First-principles data

formula & symmetry & system & method & density of states within about 0.2 eV of the Fermi energy [states/eV per atom] \\
\hline
Ta3Si5 & Pmmm & at the lattice parameters of Ta3As5 & PBE & 0.775 \\
Ta3Nb2C5 & I4/mmm & - & PBE & 0.338 \\